K3NpO4(OH)2 (Pccn) by DFT (r2SCAN) → net magnetic moment μ 0.00 μB/atom